{"formula": "(010)-oriented Mg2CdZn2Te5 surface", "sg": "Imm2", "case": "8.9 Å slab", "xc": "DFT-PBEsol", "electron affinity [eV]": 3.55}
{"formula": "In5GaSe6", "case": "nanosheet", "xc": "DFT-PBEsol", "remark": "doubtful", "electron affinity [eV]": 4.30}
{"formula": "(11-20)-oriented barium carbonate surface", "sg": "R3m", "case": "10.8 Å slab", "xc": "DFT-PBE", "electron affinity [eV]": 1.23}
{"formula": "(100)-oriented TiGeO4 surface", "sg": "Pmn2_1", "case": "7.3 Å slab", "xc": "DFT-PBE", "electron affinity [eV]": 4.38}